Calculated properties

With r²SCAN+rVV10, we obtain for BBr4K (space group Pmn2_1) a m*h,b of 1.5 mₑ, an a-axis hole effective mass of 2.8 mₑ and a hole effective mass along the c axis of 14 mₑ. Calculations on CoGaNSr2 (space group P4/mmm) with DFT-r2SCAN yield a mean ε2 over 800–2500 nm (interband only, no Drude term) of 28.